Computed values

HSE06 predicts that the (110) facet of rutile HfO₂ (P4₂/mnm, #136) (13.8 Å thick layer) has an ionization potential of 8.42 eV.